Simulation summary

amorphous oxide with a metal composition of In:Ga:Zn = 3:2:1, O atom (bonded to 2 In and 2 Ga; 3.06 Å from the defect) at interstitial H (charge +1; as a hydroxyl; nearest metals Ga at 2.4 Å, In at 2.6 Å, Ga at 2.7 Å, Ga at 3.1 Å and Ga at 3.2 Å) by HSE06 on r2SCAN geometries (remark: such values missed their lab check; a learned potential made the glass; includes a lasting rearrangement of the glass) → electric quadrupole coupling constant C_Q of the O-17 nucleus 2.53 MHz
H atom adsorbed on Ru(0001) at a B precoverage of 23.6 nm⁻², 1.02 nm² of surface per periodic cell by rev-vdW-DF2 (remark: this method missed its lab check on clean surfaces; the layer has a lower arrangement that the search missed; the search may have missed a lower arrangement of the layer) → E_f [reference species: H₂(g)] -0.61 eV, weakening of adsorption relative to the clean surface (positive if weaker) 0.01 eV
protonolysis reaction ZrCl₂F₂(g) + HF(g) → ZrClF₃(g) + HCl(g) by ωB97M-V//ωB97X-D3(BJ) → quantum tunnelling correction factor at 100 °C from the Eckart model for the highest transition state 1, quantum tunnelling correction factor at 200 °C from the Eckart model for the highest transition state 1, quantum tunnelling correction factor at 300 °C from the Eckart model for the highest transition state 1, quantum tunnelling correction factor at 400 °C from the Eckart model for the highest transition state 1
C substituting for O near the a-Al₂O₃/a-In₃GaZn₂O₈ interface, z = 5.3 Å into amorphous In₃GaZn₂O₈, with z = 0 at interface 1 by TASK (remark: one site in one model; shallow levels aren't counted; includes a wider rearrangement of the stack) → most stable defect charge state with the Fermi energy at the amorphous In₃GaZn₂O₈ valence-band edge 6 e, q(E_F = E_CBM), a-In₃GaZn₂O₈ 4 e
B4 zinc(II) oxide, N-Na pair (NO–NaZn), charge -1, spin 1/2, about C3v symmetry, nucleus: N with 3 Zn at 1.93 Å and 1 Na at 2.30 Å, part of the defect and with the most spin by r2SCAN on HSE06 geometries → ¹⁴N quadrupole coupling constant e²qQ/h 4.82 MHz, integrated spin magnetization in the atom's Voronoi volume 0.827 electrons
adsorbate-free Pt(111), C atom (in C2H5Ga; bonded to 3 H and C) of reacted GaEt3 (split into C2H5Ga (on Pt) and 2 × C2H5 (on Pt)), θ = 0.94 nm⁻² by r2SCAN on r2SCAN+rVV10 geometries (remark: other products may be lower) → ground-state Bader charge of C 0.03 e
clean Cu₂O(111) slab, C atom (in C2H5; bonded to 2 H and C, and to O of the surface) of reacted AlEt3 (split into C4H10Al (on Cu and O) and C2H5O (with O from the slab, with no bond to the surface)), θ = 0.81 nm⁻² by PBEsol ΔSCF on r2SCAN+rVV10 geometries (remark: not checked against measurements; another termination may be more stable; the surface is metastable, as it has a lower form; other products may be lower; less sure, as electrons probably drifted into a level that the hole pulls down) → XPS chemical shift of C 1s with respect to C bound to 2 H, C and Al in gaseous triethylaluminium 2.22 eV
amorphous In-Ga-Zn oxide (In:Ga:Zn = 3:1:1), O atom (of those within 4 Å) whose 1s level changes most at an O vacancy (charge +2) by DFT-r2SCAN (remark: such values missed their lab check; a learned potential made the glass; some sites aren't minima in HSE06; some sites include a lasting rearrangement of the glass) → mean magnitude of the ¹⁷O quadrupolar coupling constant C_Q over 34 sites 3.56 MHz, smallest absolute ¹⁷O quadrupole coupling constant C_Q among 34 sites 1.25 MHz, greatest magnitude of C_Q = e²qQ/h for ¹⁷O among 34 sites 6.85 MHz, standard deviation (1σ) of the magnitude of the ¹⁷O quadrupolar coupling constant C_Q over 34 sites 1.45 MHz, size of the quadrupole coupling C_Q of ¹⁷O, mean over the 5 sites where it's bonded to 2 In, 1 Ga and 1 Zn 2.99 MHz
boron nitride (BN) (space group #186), B4 structure, fully relaxed (pure) shear in the (0001)[1-100] system by RPBE (remark: not checked against measurements; in r2SCAN an instability sets in before the peak) → critical engineering shear strain at the stress peak 28 %
baddeleyite (zirconium dioxide), Ir dopant on a Zr site (IrZr), net magnetization 1 μB (q = -4), 0 μB (q = -5) by DFT-r2SCAN (remark: it has rearranged away from the named sites; one charge is never the lowest (negative U)) → ΔQ in the one-dimensional configuration coordinate diagram (-4/-5) 3.44 amu^½ Å, largest shift in atomic position between the relaxed -4 and -5 charge states 0.17 Å
intermediate in the aqueous cleavage of the Ge-O bond of GeH(SiH3)2-OH (a cluster model of SiGe) by OH⁻, 3 further explicit waters, etchant at 1 mol/L, associative path; at this point: adduct by B3LYP-D4/C-PCM → Ge(central)–O(leaving) bond length 2.082 Å
Al2O3 on In0.5Ga0.5As(110), As atom (bonded to 2 Ga at 2.44 to 2.47 Å and 1 In at 2.63 Å; 1.6 Å from the defect's centre; 0.6 Å into the In0.5Ga0.5As from the interface) at an As dangling bond (backed by two Ga and one In) with added F (charge -2; 1.7 Å into the In0.5Ga0.5As from the interface) in a stack by HSE06 ΔSCF (remark: atoms' shifts narrowly missed their lab check; one small model of the interface; the alloy is an ordered stand-in; the passivant doesn't stay bonded at the defect; the defect has rebonded away from its first site) → As 3d core-level shift relative to the same atom in the defect-free structure -1.47 eV
Rh(hfac)(CO)₂ + CH₄ → RhH(hfac)(CH₃)(CO)₂ (gas phase, oxidative addition), hfac: hexafluoroacetylacetonate by PW6B95-D3(BJ)//ωB97X-D3(BJ) (remark: the same calculation in ωB97M-V missed its lab check on activation energies) → Δ‡H at 298 K (singlet PES, referenced to separated reactants) 167.3 kJ mol⁻¹
H/Si(111) at a coverage of one H on every top-layer Si atom, etch step (*Si)GeH(OH)2 + H(g) → *Si• + GeH2(OH)2(g) (H• breaking the last Ge-Si back bond, from the Ge side), computational cell spanning 1.15 nm² in the surface plane by HSE06-D3(BJ)//r2SCAN+rVV10 with a ωB97M-V cluster correction (remark: not checked against measurements) → ΣE(isolated products) − ΣE(isolated reactants) -0.68 eV, energy change on forming the adsorbed products from the separated reactants -0.94 eV, E_des of the gaseous product 0.26 eV
C on Si's site near the interface of SiO2 on 4H-SiC(1-100), 5.8 Å into the amorphous SiO2 from interface 1, at a site bonded to 4 O by DFT-HSE06 (remark: one site in one model; its depth differs with its charge) → total spin magnetic moment (q = -1) 1 μ_B, distance from the C atom to its nearest bonded neighbor, O, in the -1 charge state 1.346 Å, IAO charge on the carbon atom (q = -1) 0.57 e, largest Hirshfeld-projected spin on any one atom, an C atom, charge state -1 0.60 μ_B
gas-phase protonolysis CpRh(CO)2 + PH₃ → Rh(PH₂)(CO)₂ + CpH by ωB97X-D3(BJ) → new Rh–P bond length in the first product 2.27 Å, Mayer bond order (MBO) of the newly formed Rh–P bond in the first product 0.99, Hirshfeld partial charge on the Rh atom of the first product 0.16 e, interatomic distance R(H-C) of the newly created bond in the second product 1.11 Å, MBO(H–C) for the new bond in the second product 0.92
a-In-Zn-O (cation ratio In:Zn = 2:1), O atom (bonded to 3 In and 1 Zn; to 2 In and 1 Zn without the defect; 3.35 Å from the defect) at interstitial H (charge -1; as a hydroxyl; nearest metals Zn at 2.3 Å, In at 2.5 Å, In at 2.7 Å, In at 2.8 Å and In at 2.9 Å) by HSE06 on r2SCAN geometries (remark: such values missed their lab check; a learned potential made the glass; it may ionize in a larger cell; metals trap two of the electrons, and in HSE06 such forms are almost never as stable as charge +1) → electric quadrupole coupling constant C_Q of the O-17 nucleus -1.11 MHz
titanium monosilicide (TiSi) (space group #62), Br at an interstitial site (Brᵢ), ground-state site, Br source: HBr, by-product: H₂ by RPBE on rescaled r2SCAN geometries (remark: not checked against measurements; the lowest interstitial has a host atom off its site, which may take a high barrier to reach; in the undisturbed crystal it would dissolve less, bind to vacancies more strongly and perhaps move faster; the small cell strains the interstitial, raising its energy) → dissolution energy neglecting zero-point vibrations 6.95 eV, ΔE_sol (with r2SCAN ZPE correction) 6.96 eV
organosilicate glass (SiCOH) with CH2 as a quarter of its bridges (modelled as Si32C16O48H32), reaction Si-C + HBr → Si-Br + H-C of one molecule with one Si-C bond, at one 1.85 Å bond picked as typical, with the attacked Si bonded to 2 O and 2 C, and the leaving C to 2 H and 2 Si at angles of 109°, 109° and 110° to the bond by rev-vdW-DF2 on r2SCAN+rVV10 geometries (remark: not checked against measurements; the glass is a bond-switching model) → encounter complex energy relative to the infinitely separated molecule and glass 0.27 eV
solid In(C13H25N2)(C4H9)2 (C13H25N2 has SMILES CC(=CC(C)=NC(C)(C)C)[N-]C(C)(C)C, C4H9 has SMILES [CH2-]C(C)C), molecular crystal, space group P21/c, 4 formula units per primitive cell, hypothetical packing copied from the Al analogue by rev-vdW-DF2 → ρ 1.309 g/cm3, unique-axis cell parameter 25.104 Å
third transition state in the aqueous cleavage of the Si-N bond of SiCl(OH)2-NHSiH3 (a cluster model of nitride with leftover Cl) by H2PO4⁻, 3 further explicit waters, etchant at 1 mol/L, associative path; at this point: Si-N breaks by B3LYP-D4/C-PCM → Si(central)–N(leaving) bond length 2.587 Å, absolute value of the imaginary frequency 151 cm^-1
H₃PO₄-mediated cleavage of the Si–N bond in the Si-rich SiN_x cluster Si(SiH₃)₂(NH₂)–NHSiH₃ in aqueous solution, with 3 extra explicit water molecules and 1 M etchant, via an associative route by PBE0-D3(BJ)/SMD//B3LYP-D4 (remark: this method missed its lab check) → ΔG_RC relative to isolated reactants (T = 25 °C) -6.9 kJ mol⁻¹, ΔG of the first intermediate (adduct) vs. separated reactants at 25 °C -17.5 kJ mol⁻¹, relative free energy of the second transition structure (H transfer) at 25 °C, with the sum of the isolated reactants set to zero -11.0 kJ mol⁻¹, G(INT2, adduct) − G(separated reactants) at 25 °C -28.1 kJ mol⁻¹, Gibbs free energy of the product complex relative to the separated reactants at 25 °C -23.6 kJ mol⁻¹
rhombohedral LaAlO3 (space group R-3c), Bi on Al's site, net spin 0 μB at charge +2 and 1 μB at charge +1 by DD-r2SCAN (remark: one charge is never the lowest (negative U)) → ΔQ in the one-dimensional configuration coordinate diagram (+2/+1) 1.53 amu^½ Å, largest shift in atomic position between the relaxed +2 and +1 charge states 0.10 Å
theta-aluminum oxide (space group #12), Mg-H pair (Mg_Al–Hᵢ), charge +1, spin 1/2, on the Al site with 6 O at a mean 1.93 Å, about C1 symmetry, nucleus: Al with 6 O at 1.87 to 1.98 Å, 1.98 Å from the atom with the most spin by DD-PBE0 on HSE06 geometries (remark: HSE06, which gave the structure, may spread the hole too far) → ²⁷Al quadrupolar coupling constant 5.44 MHz, integrated spin magnetization in the atom's Voronoi volume -0.006 electrons
gas-phase protonolysis of MeCpPtMe3 by HBr, giving Pt(CH₃)₃Br and MeCpH, MeCpH: 1-methylcyclopentadiene by transition-state theory with Eckart tunneling on PBE0-D3(BJ)//ωB97X-D3(BJ) (remark: the same calculation in ωB97M-V missed its lab check on rates) → log₁₀[k_∞(100 °C)/(cm³ molec⁻¹ s⁻¹)] -22.3, log₁₀[k_∞(200 °C)/(cm³ molec⁻¹ s⁻¹)] -20.5, log₁₀[k_∞(300 °C)/(cm³ molec⁻¹ s⁻¹)] -19.3, log₁₀[k_∞(400 °C)/(cm³ molec⁻¹ s⁻¹)] -18.4
Q³ α-cristobalite SiO₂(101) surface (4.9 SiOH nm⁻²), band of the Si-O stretch of OH bonded to Si (mixed with the bend of OH bonded to Si; motion of the slab's own bonds; one mode per cell) at the reacting site before the step O-Hf(OMe)3* + H2S → O-Hf(OMe)2(SH)* + MeOH (earlier: Hf(OMe)4 monomer binds at O-H and loses OMe as MeOH), cell covering 1.6 square nanometres by rev-vdW-DF2 (remark: not checked against measurements) → infrared intensity I_⊥ (per cell, field perpendicular to the surface plane) 0.0 km/mol
Rh(hfac)(CO)2 adsorbed on Rh(211) precovered with 5.6 O per nm², 1.78 nm² cell, hfac: hexafluoroacetylacetonate by r2SCAN+rVV10//rev-vdW-DF2 (remark: the same calculation in rev-vdW-DF2 missed its lab check on clean surfaces; the slab's lower magnetic state isn't used; it binds differently on the clean surface) → weakening of adsorption relative to the clean surface (positive if weaker) 1.92 eV
adsorbate-free Cu(111), surface Cu atom (bonded to 9 Cu, and to Zn of the adsorbate; 0.1 Å above the adsorbate-free surface's top heavy atom; one of 2 alike) beside intact adsorbed ZnEt2, θ = 0.67 nm⁻² by r2SCAN ΔSCF on r2SCAN+rVV10 geometries (remark: its lab check passed, but had no case like this; at best metastable, as a reacted form is lower) → BE(Cu 2p3/2) relative to the Fermi edge with single-line experimental calibration 932.69 eV, Cu 2p3/2 BE shift from the substrate signal -0.11 eV, ΔBE_initial(Cu 2p3/2) vs. substrate peak -0.14 eV, final-state component of the Cu 2p3/2 CLS (referenced to the substrate line) 0.03 eV
prereaction complex for gas-phase formation of Mo(CH₃O)₃Cl and HCl from Mo(CH₃O)₂Cl₂ and CH₃OH by protonolysis, triplet spin state by r2SCAN-D4//ωB97X-D3(BJ) (remark: not checked against measurements) → 298 K enthalpy referenced to the isolated reactants -89.9 kJ mol⁻¹
β-phase Si₃N₄(0001) at coverages of 6.0 NH₂ nm⁻² and 6.0 NH nm⁻², reaction N-H* + Pt(MeCp)Me3 → N-Pt(MeCp)Me2* + CH4 (first ligand exchange), calculated in a cell of 1.50 square nanometers by r2SCAN+rVV10 → E_HOMO (slab, vs. vacuum, before reaction) -4.24 eV, E_LUMO − E_vac of the slab before reaction -0.54 eV, position of the slab's highest filled level on the vacuum scale following the reaction and release of any volatile product -4.05 eV, energy of the slab's lowest unoccupied state relative to the vacuum level after reaction and removal of any gas-phase product -1.78 eV
bare TiN(100), N atom (bonded to 2 C and Sn, and to Ti of the surface) of intact adsorbed Sn(NMe2)4, coverage 0.86 per nm² by RPBE ΔSCF on r2SCAN+rVV10 geometries (remark: not checked against measurements; at best metastable, as a reacted form is lower) → N 1s BE shift vs. N bonded to 2 C and Sn in Sn(NMe2)4(g) (WF of adsorbate-free surface added) -1.09 eV
initially bare Mo(110), then modified (added N: 3.6 per nm²), recoil ejection of MoN from the surface, kick along the outward normal to the group MoN as a whole with ligands that it shared with its neighbours, which has 10 Mo-Mo and 2 N-Mo bonds to the surface and whose Mo lies 1.08 Å below the highest atom, 0.84 nm² cell at 0 K, one trajectory after a recoil of 10.93 eV, the departing fragment being the kicked atoms with any ligands that hung on them, less any that have broken away by r2SCAN molecular dynamics → m_sph of the departing fragment at t = 134.97 fs 4.20 μ_B, m_sph of the departing fragment at t = 199.18 fs 4.53 μ_B, m_sph of the departing fragment at t = 232.86 fs 4.55 μ_B